First-principles data

According to r2SCAN, CrNi2Rh in P4/mmm has an electrons per atom (filled shells, Cr 3d) of 5.0, a band centre from the Fermi level (filled shells, Cr 3d) of -2.48 eV, an electrons per atom (filled shells, Ni 3d) of 8.8, a band centre from the Fermi level (filled shells, Ni 3d) of -2.17 eV, an electrons per atom (filled shells, Rh 4d) of 8.3 and a band centre from the Fermi level (filled shells, Rh 4d) of -3.20 eV.
At the r2SCAN level, LaRhSi2 in R-3m shows an electrons per atom (filled shells, La 5d) of 2.2, a band centre from the Fermi level (filled shells, La 5d) of -2.32 eV, an electrons per atom (filled shells, La 4f) of 0.2, a band centre from the Fermi level (filled shells, La 4f) of -1.74 eV, an electrons per atom (filled shells, Rh 4d) of 8.4 and a band centre from the Fermi level (filled shells, Rh 4d) of -3.15 eV.